Calculated properties

When the reaction Si-O + HBr → Si-Br + H-O of one molecule with one Si-O bond in amorphous SiOₓ with x = 1.75 (modelled as Si40O70) (at one 1.63 Å bond picked as typical, with the attacked Si bonded to 4 O, and the leaving O to 2 Si at an angle of 137° to the bond) is calculated with transition-state theory on r²SCAN+rVV10 (remark: not checked against measurements; the glass is a bond-switching model; rough, as the saddle's unstable mode wasn't resolved; no tunnelling or back reaction), the log10 of the attempt frequency in s⁻¹ at 900 °C, including the zero-point energy factor is 11.5. We ran transition-state theory on r²SCAN+rVV10 on the reaction Ge-Se + HCl → Ge-Cl + H-Se of one molecule with one Ge-Se bond in GeSe in non-crystalline form (single representative bond, d(Ge–Se) = 2.4 Å, ∠Ge–Se–Ge = 96°, attacked Ge bonded to 2 Se + 2 Ge, leaving Se to 2 Ge) (remark: not checked against measurements; a learned potential made the glass; other bonds change too; the highest of 2 saddles; rough, as the saddle's unstable mode wasn't resolved; the attacked bond doesn't fully break; no tunnelling or back reaction) and found that its log10 of the attempt frequency in s⁻¹ at 25 °C, including the zero-point energy factor is 12.5, its log₁₀ k (k in s⁻¹, from the reactant complex, 400 °C) is 4.1, its common logarithm of the rate per bond in s⁻¹ at sorption equilibrium with 1 bar of gas at 400 °C is -3.9, its log10 of the attempt frequency in s⁻¹ at 400 °C, including the zero-point energy factor is 12.8, its log₁₀ k (k in s⁻¹, from the reactant complex, 900 °C) is 7.9 and its common logarithm of the rate per bond in s⁻¹ at sorption equilibrium with 1 bar of gas at 900 °C is 0.2. We ran transition-state theory on r²SCAN+rVV10 on the reaction Si-O + HBr → Si-Br + H-O of one molecule with one Si-O bond in amorphous Si28B6P4O75 (BPSG, 3 B : 2 P : 14 Si) (for one representative 1.61 Å Si–O bond, attacked Si coordinated by 4 O, leaving O by 2 Si, Si–O–Si angle 150°) (remark: not checked against measurements; the glass is a bond-switching model; rough, as the saddle's unstable mode wasn't resolved; no tunnelling or back reaction) and found that its log10 of the attempt frequency in s⁻¹ at 900 °C, including the zero-point energy factor is 11.3.